Computed values

PtLi2O3(131) slab (C2/m, No. 12) by r²SCAN => surface energy 1.4 J/m2